We ran r2SCAN+rVV10 on rhombohedral SnSbSe3 (No. 160) and found that its energy of formation is -0.32 eV per atom.

When cubic Fe2W (No. 227) is calculated with PBE, the energy of formation is -0.01 eV per atom.

We ran r2SCAN+rVV10 on rhombohedral MnPb2Te2I2 (No. 166) and found that its energy of formation is -0.57 eV per atom.

When CdFe2Se4 (I-4) is calculated with r2SCAN+rVV10, the energy of formation is -0.42 eV per atom.

We ran r²SCAN on ThSi2-type gadolinium disilicide and found that its energy of formation is -0.58 eV per atom.

When orthorhombic Ca3As4 (No. 55) is calculated with r²SCAN, the energy of formation is -1.04 eV per atom.

We ran r²SCAN on tetragonal ZnRuFeSi (No. 119) and found that its energy of formation is -0.18 eV per atom.

We ran r²SCAN on orthorhombic TcSc2O5 (No. 63) and found that its energy of formation is -2.97 eV per atom.

We ran r²SCAN on orthorhombic NbLiB3H (No. 63) and found that its energy of formation is -0.58 eV per atom.

When monoclinic MnK2I4 (No. 11) is calculated with r2SCAN+rVV10, the energy of formation is -1.30 eV per atom.

When NbS4 (C2/c) is calculated with HSEsol, the energy of formation is -0.78 eV per atom.

When orthorhombic EuLiO2 (No. 62) is calculated with r²SCAN, the energy of formation is -2.69 eV per atom.